We ran DD-RSH-CAM on a Mo substitutional on Mg (Mo_Mg) in magnesium aluminate spinel (Fd-3m) and found that its distance between Mo and its nearest neighbor O in the +4 charge state is 1.73 Å, its Δr(Mo) from the lattice site, q = +4 is 0.00 Å, its distance between Mo and its nearest neighbor O in the +3 charge state is 1.81 Å, its Δr(Mo) from the lattice site, q = +3 is 0.01 Å, its distance between Mo and its nearest neighbor O in the +2 charge state is 1.89 Å and its Δr(Mo) from the lattice site, q = +2 is 0.00 Å.